DFT results

| compound | symmetry | case | method | remark | isotropic ¹¹⁵In hyperfine coupling a [MHz] | axial ¹¹⁵In hyperfine coupling b (A∥ = a + 2b) [MHz] |
|---|---|---|---|---|---|---|
| monoclinic indium gallium zinc oxide (InGaZnO4) | P2/m, no. 10 | H_i–V_In, Ga and Zn ordered in rows, charge -1, spin 1/2, on the In site with 6 O at a mean 2.19 Å, about Cs symmetry, nucleus: In with 6 O at 2.12 to 2.27 Å, 3.99 Å from the atom with the most spin, mean of 2 alike | HSE06 | the isotropic part lacks core polarization | -3.30 | 0.25 |
| bixbyite indium sesquioxide | - | V_In–Mg_In, charge 0, spin 1, on the In site with 6 O at a mean 2.18 Å and the In site with 6 O at a mean 2.19 Å, about C1 symmetry, nucleus: In with 5 O at 2.09 to 2.16 Å, 3.71 Å from the atom with the most spin | DD-PBE0 on HSE06 geometries | the isotropic part lacks core polarization | -9.32 | 0.73 |